DFT-r2SCAN run on L12 Mn3Ge finished: E(lowest collinear) − E(noncollinear) = 94.8 meV per magnetic atom, non-collinear energy gain ΔE at fixed cell and atomic positions = 113.3 meV per magnetic atom, energy gain of the lowest magnetic state found (collinear or noncollinear) over the trial's own order = 123.6 meV per magnetic atom, angle between moments on the nearest non-collinearly aligned neighbours = 108 degrees, net magnetisation per magnetic atom with non-collinear spins allowed = 1.23 μ_B, μ₀M (noncollinearity allowed) = 0.77 T
DFT-r2SCAN run on Mn3GaN (manganese gallium nitride) [No. 221] finished: E(lowest collinear) − E(noncollinear) = 44.2 meV per magnetic atom, non-collinear energy gain ΔE at fixed cell and atomic positions = 56.1 meV per magnetic atom, stabilisation energy of non-coplanar magnetic order with respect to the lowest-energy planar or collinear order = 0.0 meV per magnetic atom, energy gain of the lowest magnetic state found (collinear or noncollinear) over the trial's own order = 72.9 meV per magnetic atom, angle between moments on the nearest non-collinearly aligned neighbours = 120 degrees, net magnetisation per magnetic atom with non-collinear spins allowed = 0.00 μ_B